monoclinic C12H12S4 (P21/c), P = 4 GPa by DD-RSH-CAM => theoretical band-gap energy 2.62 eV
Pb2Zn2SSe3 (P3m1) by PET-OMAD-S (machine-learned potential) => E_form -0.45 eV atom⁻¹
Ni2CoSn (F-43m) by LDA => electronic density of states near the Fermi level (within about 0.2 eV) 1.224 states/eV per atom, average electron speed at the Fermi level 1.920 10⁵ m/s, largest atomic spin magnetic moment 0.000 μB
tetragonal ScInGa2N4 (P4/mmm) by SCAN => V/N 10.9 Å^3/atom
cubic Hf3Pb (Pm-3n) by SCAN => electronic density of states near the Fermi level (within about 0.2 eV) 1.168 states/eV per atom
tetragonal Mg5Sn3 (P4/mmm) by AM05 => electronic density of states near the Fermi level (within about 0.2 eV) 0.416 states/eV per atom
rhombohedral LaNa3Se3 (R-3) by PBEsol => E_form -1.37 eV atom⁻¹
TaCu5 (P-62m) by PBEsol => V/N 12.5 Å^3/atom
RhCo3O (Pm-3m) by PBEsol+DMFT => largest lasting magnetic moment of any d shell in the paramagnetic regime 1.082 μB, largest equal-time local magnetic moment of any d shell 1.672 μB, QP mass enhancement 3.382
CaIn2O4 (R-3m) by LDA => V/N 14.4 Å^3/atom
triclinic C4H20Cl6Ir2O6 (P-1), uniaxial [100] strain of -1.5% by BEEF-vdW => theoretical band-gap energy 2.12 eV
tetragonal La2Rh4PdBi3 (P-4m2) by HISS => theoretical band-gap energy 0.00 eV